1. Pd₂AsSe (P2₁/c), Seᵢ⁰, simulation box of 32 atoms: r²SCAN near-Fermi-level density of states (DOS, window half-width ≈ 0.4 eV) 0.440 states/eV per atom